* tetragonal O3PbV: r²SCAN+U valence-band separation E_v1 − E_v2 within the VBM spin channel 0.76 eV
* CoCu3F8 (space group P1, No. 1): r²SCAN+U average Cu Bader charge 1.46 e, average Co Bader charge 1.57 e, average F Bader charge -0.74 e
* Lu2O7Ta2 (space group Fd-3m, No. 227): r2SCAN meta-GGA ε″ (interband, 0.5 eV) 8.4, ε″ (interband, 0.75 eV) 10, ε″ (interband, 1 eV) 9.5, ε″ (interband, 1.25 eV) 12, ε″ (interband, 1.5 eV) 8.3, ε″ (interband, 2 eV) 3.2
* InPt9Sb2 (space group P4/mmm, No. 123): r2SCAN meta-GGA D(E_F) 0.34 per eV per atom
* C24H32CuN4O6 (space group P-1, No. 2): r²SCAN+rVV10 distance between the nearest hydrogen and oxygen atoms 0.98 angstrom, distance between the nearest nitrogen and hydrogen atoms 1.04 angstrom, distance between the nearest hydrogen and carbon atoms 1.08 angstrom, distance between the nearest carbon and oxygen atoms 1.25 angstrom, distance between the nearest nitrogen and carbon atoms 1.32 angstrom, distance between the nearest nitrogen and copper atoms 1.96 angstrom
* SrCo5P3 (space group Cmcm): r2SCAN meta-GGA orbital-resolved DOS at E_F for Sr 4d (eV⁻¹ per Sr atom) 0.13, orbital-resolved DOS at E_F for Co 3d (eV⁻¹ per Co atom) 0.51, orbital-resolved DOS at E_F for P 3p (eV⁻¹ per P atom) 0.11
* AuSnTb (space group P6_3mc, No. 186): r2SCAN meta-GGA orbital-resolved DOS at E_F for Tb 5d (eV⁻¹ per Tb atom) 0.22, orbital-resolved DOS at E_F for Au 5d (eV⁻¹ per Au atom) 0.034, orbital-resolved DOS at E_F for Sn 5s (eV⁻¹ per Sn atom) 0.003, orbital-resolved DOS at E_F for Sn 5p (eV⁻¹ per Sn atom) 0.069
* F6RaRu (space group R-3m, No. 166): r2SCAN meta-GGA n(Ru 4d) per atom summed over filled states 5.6, ruthenium 4d band centre (filled states only, valence band top at zero) -4.15 eV, n(F 2p) per atom summed over filled states 5.6, fluorine 2p band centre (filled states only, valence band top at zero) -4.81 eV
* In6LaSr (space group P4/mmm, No. 123): r2SCAN meta-GGA D(E_F) 0.56 per eV per atom
* GeNi2Pt (space group P4/mmm, No. 123): HSE06 hybrid DFT calculated energy gap 0.00 eV
* Sr2CaGa4 (space group Immm): r2SCAN meta-GGA abs. cross section per particle volume (small sphere in water, 400–700 nm) 19 μm²/μm³, abs. cross section per particle volume (small sphere in water, 700–1350 nm) 6.5 μm²/μm³
* K6CoF8 (space group R-3m): r²SCAN+U distance between the nearest cobalt and fluorine atoms 2.09 angstrom, distance between the nearest potassium and fluorine atoms 2.60 angstrom